Calculated properties

[r²SCAN+rVV10] InAs(110) grown on GaO₂H(100): work of separation per unit area = 0.633 J m⁻², d_min (film–substrate) = 2.30 Å, interface dipole = -0.109 eV
[r²SCAN+rVV10] ScPt(110) grown on KH(110): d_min (film–substrate) = 2.07 Å, interface dipole = 2.56 eV
[r²SCAN+rVV10 with HSE06 band edges] ThCl₄(101) covered by CaO₂(001): band offset VBM(film) − VBM(substrate) = 1.81 eV, band offset CBM(film) − CBM(substrate) = 1.84 eV
[r²SCAN+rVV10 with HSE06 band edges] Pm-3m TiRu(110) on Fddd Sc2Te3(001) (remark: this method failed a lab check: a barrier's change between two metals on one substrate): barrier height ΦBn = 0.117 eV, barrier height ΦBp = 0.212 eV
[r²SCAN+rVV10] TiSi(001) grown on fcc Co(111), coincidence cell 3: work of separation per unit area = 3.50 J m⁻², d_min (film–substrate) = 2.25 Å, contact potential difference Φ(film) − Φ(substrate) = -1.21 eV
[HSE06 with r²SCAN's spin-orbit shift] HfNCl on Sb2Te3: calculated band gap of the bottom layer = 0.718 eV, calculated band gap of the top layer = 3.37 eV
[r²SCAN+rVV10] Cs₂TeBr₆(111) grown on AlP(111)A: work of separation per unit area = 0.560 J m⁻², d_min (film–substrate) = 2.62 Å, interface dipole = -0.948 eV
[HSE06 with spin–orbit coupling] GaSb/In0.25Ga0.75Sb on GaSb(110): band offset CBM(second layer) − CBM(first layer) = -0.0714 eV, band offset VBM(first layer) − VBM(second layer) = -0.0935 eV, calculated band gap of the first layer = 0.593 eV, calculated band gap of the second layer = 0.428 eV
[r²SCAN+rVV10] TiGe₂(001) grown on trigonal SiO₂(01-11) (remark: this method failed a lab check: work of separation): work of separation per unit area = 1.18 J m⁻²
[r²SCAN+rVV10] GdGaO₃(100) grown on La₂Hf₂O₇(110): work of separation per unit area = 1.22 J m⁻², d_min (film–substrate) = 2.07 Å, interface dipole = 0.416 eV
[r²SCAN+rVV10] Ag₃Sn(001) grown on BeSiN₂(100) (remark: this method failed a lab check: work of separation): work of separation per unit area = 1.80 J m⁻²
[r²SCAN+rVV10 with HSE06 band edges] RhSi(110) contact to Ca₂SnO₄(101), coincidence cell 2 (remark: this method failed a lab check: a barrier's change between two metals on one substrate): barrier height ΦBn = 1.44 eV, barrier height ΦBp = 3.04 eV
[r²SCAN+rVV10] P-3m1 HfTe2(0001) on I41/amd HfSiO4(100) (remark: this method failed a lab check: work of separation): work of separation per unit area = 0.317 J m⁻²
[r²SCAN+rVV10 with HSE06 band edges] PbSe(110) covered by tetragonal ZrO₂(100): band offset VBM(film) − VBM(substrate) = -3.15 eV, band offset CBM(film) − CBM(substrate) = 2.23 eV
[r²SCAN+rVV10] Ir(001) on TiO2(100) (rutile structure) (remark: this method failed a lab check: a work of adhesion's change between two substrates): interface separation energy = 1.31 J m⁻², work of adhesion Wad (at most 2γ_metal) = 1.31 J m⁻², equilibrium contact angle = 129 deg
[r²SCAN+rVV10] Mg₃P₂(110) grown on ZnGa₂O₄(110): work of separation per unit area = 2.02 J m⁻², d_min (film–substrate) = 1.96 Å, interface dipole = -0.747 eV